DFT results

## Mg3Mn3Se2Te4 (space group P3m1)
DFT-PBEsol results
incompressibility: 44 GPa

## Nb3Ru4Zn (space group R-3m, #166)
optB86b-vdW results
mean density of states in a window of roughly ±0.2 eV centred on EF: 0.608 states/eV per atom

## SrMg2Au2Pb2 (space group R-3m)
DFT (LDA) results
mean density of states in a window of roughly ±0.2 eV centred on EF: 0.307 states/eV per atom

## S2I (space group C2/m, #12)
r2SCAN+D3(BJ) results
formation energy per atom: 0.05 eV/atom

## CsNaMgPb (space group Ama2, #40)
PET-MAD-S 1.6 (machine-learned potential) results
min. optical phonon freq. at Γ (imag. as negative): 28.10 1/cm

## Cr2GaC MAX phase (space group P63/mmc), -3% biaxial strain in the (0001) plane
DFT-PBEsol results
mean density of states in a window of roughly ±0.2 eV centred on EF: 0.721 states/eV per atom
E(ε) − E(0): 22.14 meV per atom
average in-plane stress (σxx + σyy)/2 (tensile > 0): -11.76 GPa

## C22H8S6 (space group P-1, #2)
r2SCAN+rVV10 results
reciprocal of the direction-averaged inverse hole effective mass: 4.594 m0

## Pb2ZnWO6 (space group I4/m, #87)
DFT-PBEsol results
formation energy per atom: -1.68 eV/atom